Computed values

Formula  Space group  Method  Energy span from the hole-doping limit to the electron-doping limit [eV]
Cd1 Hg2 S1 Se2  No. 36  derived from HSE06, and from the study of doping limits (r2SCAN+rVV10, against HSE06's band edges)  1.36
sulvanite-type copper vanadium telluride  No. 215  derived from HSE06, and from the study of doping limits (r2SCAN, against HSE06's band edges)  1.61
Cd1 Hg2 S3  No. 9  derived from HSE06, and from the study of doping limits (r2SCAN+rVV10, against HSE06's band edges)  1.50
Cu2 In2 Mg1 S5  No. 8  derived from HSE06, and from the study of doping limits (r2SCAN, against HSE06's band edges)  0.98
Ge1 O4 Ti1  No. 65  derived from HSE06, and from the study of doping limits (r2SCAN, against HSE06's band edges)  2.71
Be1 Mg3 S4  No. 121  derived from HSE06, and from the study of doping limits (r2SCAN, against HSE06's band edges)  3.77
NaGe2N3  Cmc21  derived from HSE06+D3, and from the study of doping limits (r2SCAN, against HSE06's band edges)  3.65
Al1 In1 Sb2  No. 115  derived from HSE06, and from the study of doping limits (r2SCAN+rVV10, against HSE06's band edges)  1.90
LiInSi₂O₆ pyroxene  -  derived from HSE06, and from the study of doping limits (r2SCAN, against HSE06's band edges)  2.89
CuAlTe2  I-42d  derived from HSE06, and from the study of doping limits (r2SCAN, against HSE06's band edges)  1.23
delafossite CuAlO2  R-3m  derived from HSE06, and from the study of doping limits (r2SCAN, against HSE06's band edges)  3.70
Ga1 In3 O6  No. 206  derived from HSE06, and from the study of doping limits (r2SCAN, against HSE06's band edges)  3.37